Calculated properties

When Tl2BeGeTe4 [#121] (temperature: 300) is calculated with Boltzmann equation in PET-MAD, on a structure that the potential relaxed and DFT didn't, the mean relative phonon linewidth at 300 K (BTE, machine-learning potential) is 22.62 %.
When Sc3Zr2N4 [#166] (temperature: 300) is calculated with Boltzmann equation in PET-MAD, on a structure that the potential relaxed and DFT didn't, the mean relative phonon linewidth at 300 K (BTE, machine-learning potential) is 0.66 %, the wave-like tunneling fraction of κL at 300 K from the Boltzmann transport equation with a machine learning potential is 0.62 %, the 4-phonon scattering normalised by total scattering for heat-transporting modes at 300 K (phonon Boltzmann equation, MLFF) is 4.6 % and the MFP below which phonons contribute 50% of κ_lat at 300 K (ML potential, BTE) is 62.8 nm.